Simulation summary

Compound	Symmetry	System	Functional	Remark	Result
BaGa	I4/mmm	-	DFT-PBEsol	-	density of states within about 0.2 eV of the Fermi energy 0.778 states/eV per atom
(110) MnCo<sub>3</sub>Ga<sub>4</sub> surface	P4/mmm	3.9 Å film	HSEsol	-	density of states within about 0.2 eV of the Fermi energy 0.219 states/eV per atom; near-E<sub>F</sub> spin polarization 3.84 %; largest local magnetic moment (spin contribution) 4.148 μB
(100) SnHgS<sub>2</sub> surface	P-1	3.7 Å film	DFT (LDA)	-	density of states within about 0.2 eV of the Fermi energy 0.315 states/eV per atom
SrNiCuSi	P-6m2	(11-20) surface, 10.1 Å film	DFT-PBEsol	-	density of states within about 0.2 eV of the Fermi energy 0.634 states/eV per atom
Pd4Au5	I4/mmm	-	DFT (LDA)	-	density of states within about 0.2 eV of the Fermi energy 0.533 states/eV per atom
Ta<sub>3</sub>NbC<sub>2</sub>N<sub>2</sub>	P-6m2	-	DFT-PBEsol	-	density of states within about 0.2 eV of the Fermi energy 0.507 states/eV per atom; Voigt–Reuss–Hill shear modulus 193.8 GPa; VRH-averaged elastic modulus E 485.0 GPa; C<sub>11</sub> 584.1 GPa; C<sub>12</sub> 206.7 GPa; C<sub>13</sub> 132.0 GPa
Hf<sub>6</sub>Al<sub>2</sub>N	Fm-3m	-	TM	-	density of states within about 0.2 eV of the Fermi energy 0.917 states/eV per atom
ScPd<sub>2</sub>In<sub>7</sub>	I4/mmm	-	DFT-r2SCAN	-	density of states within about 0.2 eV of the Fermi energy 0.297 states/eV per atom
(100) KAgF<sub>3</sub> surface	Pnma	12.3 Å film	AM05	-	density of states within about 0.2 eV of the Fermi energy 0.243 states/eV per atom
(100) Zr<sub>5</sub>Ni<sub>2</sub> surface	C2/c	7.6 Å film	DFT-r2SCAN	-	density of states within about 0.2 eV of the Fermi energy 0.802 states/eV per atom
(100) Sc<sub>3</sub>NiC<sub>4</sub> surface	Immm	8.5 Å film	DFT-PBEsol	-	density of states within about 0.2 eV of the Fermi energy 0.515 states/eV per atom
AlSnS<sub>2</sub>	I4/mcm	-	DFT-r2SCAN	-	density of states within about 0.2 eV of the Fermi energy 0.310 states/eV per atom
(010) BaIr<sub>2</sub>Sn<sub>2</sub> surface	Fddd	11.5 Å film	DFT-HSE06	-	density of states within about 0.2 eV of the Fermi energy 0.368 states/eV per atom
(10-10) ScPd<sub>2</sub>Ga surface	P6<sub>3</sub>/mmc	7.4 Å film	DFT-r2SCAN	-	density of states within about 0.2 eV of the Fermi energy 0.635 states/eV per atom
(001) Mg<sub>3</sub>PdAu surface	Cmcm	9.4 Å film	DFT-PBEsol	-	density of states within about 0.2 eV of the Fermi energy 0.406 states/eV per atom
(10-10) NbIr<sub>3</sub> surface	P6<sub>3</sub>/mmc	9.6 Å film	DFT (LDA)	-	density of states within about 0.2 eV of the Fermi energy 0.885 states/eV per atom
(010) TaNbMnB<sub>4</sub> surface	Imm2	6.4 Å film	DFT-HSE06	-	density of states within about 0.2 eV of the Fermi energy 0.254 states/eV per atom; near-E<sub>F</sub> spin polarization 26.55 %; largest local magnetic moment (spin contribution) 3.802 μB
(001) CaAuAl<sub>2</sub> surface	Cmcm	7.0 Å film	TM	doubtful	density of states within about 0.2 eV of the Fermi energy 0.638 states/eV per atom
SrZnIn2Sn	I4mm	(100) surface, 9.5 Å film	DFT-PBEsol	-	density of states within about 0.2 eV of the Fermi energy 0.481 states/eV per atom
Sc<sub>5</sub>AuCu<sub>4</sub>	P4/mmm	-	DFT (LDA)	-	density of states within about 0.2 eV of the Fermi energy 0.749 states/eV per atom
(110) MnFe<sub>2</sub>Ge surface	Fm-3m	4.0 Å film	DFT-PBEsol	-	density of states within about 0.2 eV of the Fermi energy 0.963 states/eV per atom; near-E<sub>F</sub> spin polarization -46.96 %; largest local magnetic moment (spin contribution) 3.758 μB
(10-10) Ru<sub>4</sub>Rh surface	P-3m1	9.3 Å film	DFT-HSE06	-	density of states within about 0.2 eV of the Fermi energy 0.884 states/eV per atom
CoFe	Cmme	(010) surface, 7.9 Å film	DFT-PBEsol	-	density of states within about 0.2 eV of the Fermi energy 1.086 states/eV per atom; near-E<sub>F</sub> spin polarization -70.30 %; largest local magnetic moment (spin contribution) 2.715 μB
(100) V<sub>5</sub>Ru<sub>2</sub> surface	C2/m	9.3 Å film	DFT (LDA)	-	density of states within about 0.2 eV of the Fermi energy 1.109 states/eV per atom
CaAu<sub>2</sub>In<sub>2</sub>	-	slab cut parallel to the (100) plane, about 9 Å thick (on the ordered crystal's own axes)	DFT-HSE06	-	density of states within about 0.2 eV of the Fermi energy 0.508 states/eV per atom
CaAgGe<sub>2</sub>	-	slab cut parallel to the (010) plane, about 8 Å thick (on the ordered crystal's own axes), with Cu for the outermost Ag	HISS	-	density of states within about 0.2 eV of the Fermi energy 0.422 states/eV per atom
(100) SrZnGa<sub>2</sub>Sn surface	Imm2	4.5 Å film	DFT-r2SCAN	doubtful	density of states within about 0.2 eV of the Fermi energy 0.482 states/eV per atom
(10-10) ScPd<sub>2</sub>Sn surface	P6<sub>3</sub>/mmc	3.9 Å film	r²SCAN+SOC	-	density of states within about 0.2 eV of the Fermi energy 0.560 states/eV per atom
(110) TaPt surface	P4/nmm	11.8 Å film	DFT-PBEsol	-	density of states within about 0.2 eV of the Fermi energy 0.642 states/eV per atom
MoVS<sub>4</sub>	Cm	two-dimensional (2D) nanosheet, 2 layers	rVV10	-	density of states within about 0.2 eV of the Fermi energy 0.569 states/eV per atom
(010) SnGe<sub>3</sub> surface	Imm2	20.5 Å film, hydrogen-capped	DFT-r2SCAN	-	density of states within about 0.2 eV of the Fermi energy 0.024 states/eV per atom
NiAu4	I4/m	-	AM05	-	density of states within about 0.2 eV of the Fermi energy 0.505 states/eV per atom